{"compound": "potassium lithium cerium sulfide (K₂Li₂CeS₄)", "space_group": "No. 12", "method": "r²SCAN + spin-orbit coupling", "spin splitting of the valence band [meV]": 0.00, "k-linear spin-splitting coefficient of the valence band [eV Å]": 0.00, "spin splitting of the conduction band [meV]": 0.00, "spin-splitting parameter α of the conduction band [eV Å]": 0.00}
{"compound": "copper indium chloride (CuInCl₄)", "space_group": "No. 82", "method": "r²SCAN + spin-orbit coupling", "spin splitting of the valence band [meV]": 40, "spin splitting of the conduction band [meV]": 0.00}
{"compound": "CsAlGeO₄", "space_group": "No. 44", "method": "r²SCAN + spin-orbit coupling", "spin splitting of the valence band [meV]": 6, "spin splitting of the conduction band [meV]": 0.00}
{"compound": "C₁₄H₉ClN₂", "space_group": "No. 4", "method": "r²SCAN + spin-orbit coupling", "spin splitting of the valence band [meV]": 0.00, "spin splitting of the conduction band [meV]": 0.00}
{"compound": "Ba₂GeSb₂", "space_group": "No. 14", "method": "r²SCAN + spin-orbit coupling", "spin splitting of the valence band [meV]": 0.00, "k-linear spin-splitting coefficient of the valence band [eV Å]": 0.00, "spin splitting of the conduction band [meV]": 0.00, "spin-splitting parameter α of the conduction band [eV Å]": 0.00}
{"compound": "NaZn₂(HPO₄)(PO₄)", "space_group": "No. 2", "method": "r²SCAN + spin-orbit coupling", "spin splitting of the valence band [meV]": 0.00, "k-linear spin-splitting coefficient of the valence band [eV Å]": 0.00, "spin splitting of the conduction band [meV]": 0.00, "spin-splitting parameter α of the conduction band [eV Å]": 0.00}
{"compound": "barite-type lead(II) sulfate", "method": "r²SCAN + spin-orbit coupling", "spin splitting of the valence band [meV]": 0.00, "k-linear spin-splitting coefficient of the valence band [eV Å]": 0.00, "spin splitting of the conduction band [meV]": 0.00, "spin-splitting parameter α of the conduction band [eV Å]": 0.00}
{"compound": "K₂VOF₅", "space_group": "No. 8", "method": "r²SCAN + spin-orbit coupling", "spin splitting of the valence band [meV]": 3, "spin splitting of the conduction band [meV]": 1}